Pt3GeSi2 in #21 by r²SCAN (remark: doubtful) => lowest optical phonon at the zone centre (negative if imaginary) 61.22 cm⁻¹
Cs2SF4Cl2 in #87 by mBEEF => volume 28.2 Å³ per atom
BiInO3 in Pna21, +0.5% biaxial strain in the (010) plane by HSE06 => lowest optical phonon at the zone centre (negative if imaginary) 32.53 cm⁻¹
NaScBi2O6 in #146, (0001) in-plane biaxial strain of +3% by r²SCAN => volume 14.4 Å³ per atom